First-principles data

[HISS] diamond cubic Si (Fd-3m), Se on Si's site next to Sn on Si's site, net spin 0 μB at charge +2 and 1 μB at charge +1 (remark: such values missed their lab check): PL FWHM (0 K, electron capture, initial charge +2) = 0.06 eV, emission FWHM at 0 K for hole capture in charge state +1 = 0.07 eV
[HISS] 3C-SiC (F-43m), point defect Co_Si, net spin 3 μB at charge 0 and 4 μB at charge -1, in a metastable form at charge 0 (remark: the spin is unsure; such values missed their lab check): PL FWHM (0 K, electron capture, initial charge 0) = 0.36 eV, emission FWHM at 0 K for hole capture in charge state -1 = 0.33 eV